First-principles data

With LAK on r2SCAN geometries, we obtain for an O atom (neighbours Ga at 1.87 Å (which has 3 O), Zn at 1.98 Å (4 O), Zn at 2.01 Å (4 O), Zn at 2.11 Å (6 O); 2.68 Å from the defect) at an O vacancy (charge +1; the missing O was bonded to 1 In, 1 Ga and 1 Zn; nearest metals Ga at 1.7 Å, Zn at 2.1 Å, In at 2.2 Å, Zn at 2.8 Å and Zn at 3.0 Å) in InGaZnO₄ (amorphous) (remark: a learned potential made the glass; this form is never the stable one in HSE06) a s-projected atomic spin population (PAW sphere) of 0.004 electrons and an atomic p spin population (PAW sphere) of 0.051 electrons.
With r2SCAN, we obtain for an O atom (neighbours Zn at 1.87 Å (which has 4 O), Zn at 1.90 Å (3 O), Zn at 1.91 Å (4 O); 2.73 Å from the defect) at an O vacancy (charge +1; the missing O was bonded to 4 Zn; nearest metals Zn at 1.9 Å, Zn at 2.0 Å, Zn at 2.8 Å, Zn at 2.9 Å and Zn at 3.2 Å) in In-Ga-Zn oxide (amorphous, 1:3:6 metal atomic ratio) (remark: a learned potential made the glass; this form is never the stable one in HSE06) a s-projected atomic spin population (PAW sphere) of 0.006 electrons and an atomic p spin population (PAW sphere) of 0.069 electrons.
Calculations on a Ga atom (neighbours O at 1.82, 1.83 and 1.91 Å; nearest metal Zn at 2.52 Å; 4.7 Å from the defect) with the most spin in its sphere at an O vacancy holding one H (charge 0; as H on metal; the missing O was bonded to 1 Ga and 3 Zn; nearest metals Ga at 1.7 Å, Zn at 2.2 Å, Zn at 2.3 Å, Zn at 2.7 Å and Zn at 3.3 Å) in amorphous Ga-Zn oxide (Ga:Zn = 1:5) with HSE06 on r2SCAN geometries (remark: a learned potential made the glass; it may ionize in a larger cell; this form is never the stable one in HSE06) yield a s-projected atomic spin population (PAW sphere) of 0.098 electrons, an atomic p spin population (PAW sphere) of 0.115 electrons and an atomic d spin population ρd within the PAW radius of 0.013 electrons.
With r2SCAN, we obtain for a Zn atom (neighbours O at 1.95, 1.96, 2.00 and 2.14 Å; H at 1.67 Å; nearest metal Zn at 2.82 Å; 1.67 Å from the defect) at interstitial H (charge 0; as H on metal; nearest metals Zn at 1.7 Å, In at 2.2 Å, Zn at 2.4 Å, Zn at 2.6 Å and Zn at 3.2 Å) in amorphous In-Ga-Zn oxide (In:Ga:Zn = 1:1:2) (remark: a learned potential made the glass; the structure isn't a minimum in HSE06; this form is never the stable one in HSE06) a s-projected atomic spin population (PAW sphere) of -0.009 electrons, an atomic p spin population (PAW sphere) of 0.002 electrons and an atomic d spin population ρd within the PAW radius of 0.102 electrons.